Calculated properties

r²SCAN+rVV10 run on one Cs adatom on unsupported graphene with a double vacancy whose 4 dangling bonds are each capped by one H, at the saddle point for penetration through the sheet (remark: the spin state depends on the k-mesh) finished: Hirshfeld moment of Cs = 0.05 μB, net spin moment = 1 μB